{"formula": "diamond-cubic Ge", "sg": "Fd-3m", "case": "interstitial Ti atom (Ti_i), at the measured lattice, charge +1, spin 3/2, about Td symmetry, nucleus: Ge with 4 Ge at 2.44 to 2.45 Å, 4.71 Å from the atom with the most spin, mean of 12 alike", "xc": "hybrid DFT (HSE06)", "remark": "the isotropic part lacks core polarization", "⁷³Ge isotropic HF parameter a [MHz]": -0.43, "anisotropic ⁷³Ge hyperfine coupling constant b (A∥ = a + 2b) [MHz]": 0.04}
{"formula": "the gas-phase ligand exchange SnH2(CH3)2 + AlH3 → SnH3(CH3) + AlH2(CH3)", "xc": "PBE0-D3(BJ)//ωB97X-D3(BJ)", "remark": "not checked against measurements", "Δ‡H at 298 K (singlet PES, referenced to separated reactants) [kJ/mol]": 20.1}
{"formula": "amorphous ternary oxide containing indium and gallium in a mole ratio of 1 to 2", "case": "O atom (bonded to 1 In and 2 Ga; 3.44 Å from the defect) at interstitial H (charge -1; as H on metal; nearest metals Ga at 1.7 Å, In at 1.9 Å, In at 2.4 Å, Ga at 2.9 Å and Ga at 3.4 Å)", "xc": "HSE06 on r2SCAN geometries", "remark": "such values missed their lab check; a learned potential made the glass; usually not the lowest form at this charge", "electric quadrupole coupling constant C_Q of the O-17 nucleus [MHz]": 5.17}
{"formula": "short-circuited metal-insulator-metal stack (metal: Pt(111), insulator: wurtzite Al0.67Sc0.33N(0001))", "case": "8 cation planes thick, ordered alloy with zigzag chains of the rarer cation, fcc Pt strained to fit the film, abrupt single-domain model, polarized from bottom to top, with one N vacancy in the layer of cation plane 3 from the bottom, one per 55 Å², neutral cell", "xc": "RPBE on r2SCAN+rVV10 geometries", "remark": "not checked against measurements", "vacancy formation energy E_f (N2 reference at 0 K, no correction) [eV]": 3.03}
{"formula": "hydroxylated alpha-phase Al2O3 (0001) with 15.3 × 10¹⁴ bridging OH groups per cm²", "case": "V atom (in C6H14O3V; bonded to 3 O, and to O of the surface) of the adsorbed product of the step O-H* + VO(OiPr)3 → O-VO(OiPr)2* + iPrOH, surface coverage 0.73 nm⁻²", "xc": "r2SCAN on r2SCAN+rVV10 geometries", "remark": "the product may have lower forms", "Q_Bader of V (ground state) [e]": 2.20}
{"formula": "Pd atom occupying an Ti site in amorphous Ti47N33O20", "case": "averaged over sites", "xc": "DFT (r2SCAN)", "remark": "not checked against measurements; a learned potential made the glass; other atoms move most in some hops; sites were chosen for an easy hop of the host's atom", "vacancy-mediated migration barrier into an adjacent Ti vacancy [eV]": 0.37}
{"formula": "clean m-ZrO2(-111)", "case": "surface Zr atom (bonded to 6 O, and to N of the adsorbate; 1.1 Å below the adsorbate-free surface's top heavy atom) beside intact adsorbed NH3, surface coverage 0.75 nm⁻²", "xc": "PBEsol ΔSCF on r2SCAN+rVV10 geometries", "remark": "its lab check passed, but had no case like this; its calibration, in a metal, may not carry over; less sure for a transition metal in a compound", "Zr 3d5/2 core ionization energy (relative to the vacuum level of the surface with no adsorbate, calibrated using one experimental peak) [eV]": 186.59}
{"formula": "clean GaAs(001)(2×4)-β2", "case": "neutral Si atom on As's site, in-plane supercell area 2.55 nm²", "xc": "r2SCAN+rVV10", "remark": "this method missed its lab check; a carrier lies partly on the slab's underside; may include the trapping of the dopant's carrier", "E_seg (layer 7 → layer 1), negative if favorable [eV]": -0.20, "segregation energy from the seventh atomic layer to the third atomic layer (a fourfold site) (negative if favourable) [eV]": -0.24, "segregation energy from the seventh atomic layer to the third atomic layer (a threefold site next to one anion) (negative if favourable) [eV]": -0.32, "segregation energy L7 → L5 (negative = favourable) [eV]": 0.01}